- CaMo(BO3)2 (space group C2/c): r2SCAN+U field gradient Vzz (Ca) 1.69 ×10²¹ V/m², field gradient's asymmetry (Ca) 0.11, quadrupole coupling size (Ca) 1.66 MHz, highest NQR line (Ca) 0.356 MHz, field gradient Vzz (Mo) -13.7 ×10²¹ V/m², field gradient's asymmetry (Mo) 0.91
- Ca2GeB2O7 (space group P-42_1m): r²SCAN field gradient Vzz (Ca) -2.33 ×10²¹ V/m², field gradient's asymmetry (Ca) 0.57, quadrupole coupling size (Ca) 2.30 MHz, highest NQR line (Ca) 0.476 MHz, field gradient Vzz (Ge) 5.36 ×10²¹ V/m², field gradient's asymmetry (Ge) 0.00
- C13H7F4N (space group Pc): r2SCAN+rVV10 field gradient Vzz (N) -9.61 ×10²¹ V/m², field gradient's asymmetry (N) 0.12, quadrupole coupling size (N) 4.75 MHz, highest NQR line (N) 3.71 MHz
- Sc2Fe2C3 (space group C2/m): r²SCAN field gradient Vzz (Sc) 3.92 ×10²¹ V/m², field gradient's asymmetry (Sc) 0.07, quadrupole coupling size (Sc) 20.8 MHz, highest NQR line (Sc) 4.47 MHz, field gradient Vzz (Fe) -5.06 ×10²¹ V/m², field gradient's asymmetry (Fe) 0.20
- Y2Ti4Si3N3 (space group C2/c): r²SCAN field gradient Vzz (Y) 1.30 ×10²¹ V/m², field gradient's asymmetry (Y) 0.70
- GaAsO4·H2O (space group C2/c): r²SCAN field gradient Vzz (Ga) 12.6 ×10²¹ V/m², field gradient's asymmetry (Ga) 0.25, quadrupole coupling size (Ga) 52.2 MHz, highest NQR line (Ga) 26.4 MHz, field gradient Vzz (H) 2.41 ×10²¹ V/m², field gradient's asymmetry (H) 0.08
- ZrNiSi2 (space group Immm): r²SCAN field gradient Vzz (Ni) -1.27 ×10²¹ V/m², field gradient's asymmetry (Ni) 0.72, quadrupole coupling size (Ni) 4.99 MHz, highest NQR line (Ni) 2.71 MHz
- Li3BiBr6 (space group C2): r2SCAN+rVV10 field gradient Vzz (Bi) -3.93 ×10²¹ V/m², field gradient's asymmetry (Bi) 0.75, quadrupole coupling size (Bi) 40.1 MHz, highest NQR line (Bi) 6.36 MHz